Calculated properties

| crystal | space group | system | theory | remark | result |
|---|---|---|---|---|---|
| UAsP | P4/nmm | (100) surface, ending in UAsP over UAsP | DFT (r2SCAN) | - | surface energy 1.41 J/m^2 |
| Sr$_{2}$MgS$_{3}$ | Pnma, #62 | migration of the magnesium vacancy, ion charge: 2, path: the easiest that leads in all three directions | r2SCAN on a learned potential's paths | - | 3D migration barrier 4.28 eV |
| Si$_{2}$(CN$_{2}$)N$_{2}$ | Aea2, #41 | copper-for-carbon substitution ($\mathrm{Cu_{C}}$), chemical potential limit: equilibrium with host decomposition phases | r2SCAN with HSE06 band edges | - | E$_{form}$ (E$_{F}$ at midgap) 4.93 eV |
| BiScS$_{3}$ | P2$_{1}$/m, #11 | vacant sulfur site ($\mathrm{Va_{S}}$), Wyckoff position 2e at (0.73, 0.25, 0.97) | r2SCAN+rVV10 with HSE06 band edges | further charges may be stable | ZPL (e⁻ capture at q = +2) 1.02 eV; lattice reorganization energy λ (e⁻ capture, initial q = +2) 0.40 eV; ⟨ħω⟩ (e⁻ capture, initial q = +2) 21 meV; lower bound to the Huang-Rhys S factor for electron capture at a centre in charge state +2 18.4; classical NMP barrier (e⁻ capture, initial charge state +2) 0.25 eV; emission peak energy for radiative electron capture in charge state +2 0.63 eV |
| AlN | - | yttrium–nitrogen defect pair ($\mathrm{Y_{Al}}$–$\mathrm{N_{i}}$) | hybrid DFT (HSE06) | - | (+3/+2) triple donor level above the valence band 0.21 eV; (+3/+2) triple donor level below the conduction band 5.39 eV; (+2/+1) double donor level above the valence band 0.66 eV; (+2/+1) double donor level below the conduction band 4.94 eV; (+1/0) donor level above the valence band 1.83 eV; (+1/0) donor level below the conduction band 3.76 eV |
| (001) Y$_{2}$WO$_{6}$ surface | P2$_{1}$2$_{1}$2$_{1}$, #19 | terminated by O over O | DFT (r2SCAN) | - | O surface-atom displacement along the outward normal, referenced to the slab center 0.48 Å |
| ZrRhSb | F-43m | O on Sb's site | r2SCAN with HSE06 band edges | further charges may be stable | no. of unpaired e⁻ (charge 0) 1; no. of unpaired e⁻ (charge -2) 1 |
| HgCd$_{2}$Te$_{2}$Se | Cmc2$_{1}$, #36 | vacant mercury site ($\mathrm{Va_{Hg}}$), at the allowed chemical potentials that minimize its formation energy | r2SCAN+rVV10 with HSE06 band edges | - | formation energy at the VBM for charge state -2 2.38 eV |
| InSbO$_{4}$ | P2$_{1}$/c, #14 | vacant oxygen site ($\mathrm{Va_{O}}$), Wyckoff position 4e at (0.17, 0.17, 0.37) | r2SCAN with HSE06 band edges | further charges may be stable | luminescence band width at 300 K for capture of a hole by the defect with charge +1 0.62 eV |
| (10$\bar{1}$0) Sc$_{6}$FeGa$_{2}$ surface | P$\bar{6}$2m, #189 | terminated by Sc over Ga | DFT (r2SCAN) | - | Sc surface-atom displacement along the outward normal, referenced to the slab center -0.16 Å |
| (100) L21 Ni$_{2}$TiGa surface | - | terminated by TiGa over 2 Ni and, on the other side, terminated by 2 Ni over TiGa | DFT (r2SCAN) | - | mean surface excess energy per unit area 2.35 J/m^2; isotropic part of the mean tensile surface stress 3.5 N/m |
| scheelite-type CaMoO4 | I41/a | Mn on Mo's site | hybrid DFT (HSE06) | further charges may be stable | PL FWHM (300 K, electron capture, initial charge 0) 0.74 eV |
| (101) Bi$_{2}$O$_{2}$Te surface | I4/mmm, #139 | terminated by Bi over O, from the bulk band edges | hybrid DFT (HSE06) | - | ionization potential (IP) 3.91 eV |
| Ti2Ru3As2 | R3m | (01-12) surface, ending in half a plane of Ru over As, from the bulk band edges | DFT (r2SCAN) | - | conduction band minimum below the vacuum level 3.99 eV |
| Mg2PtZn3 | R-3m | (01-12) surface, ending in half a plane of Zn over Mg | DFT (r2SCAN) | - | direction-averaged surface stress (tensile positive) 1.2 N/m |
| Sr$_{6}$SeS$_{5}$ | C2/m, #12 | selenium antisite on the sulfur site ($\mathrm{Se_{S}}$), Wyckoff position 4g (0, 0.33, 0), chemical potential limit giving the lowest defect formation energy | r2SCAN+rVV10 with HSE06 band edges | - | formation energy at the VBM for charge state +1 -0.02 eV; formation energy at the VBM for charge state 0 0.03 eV |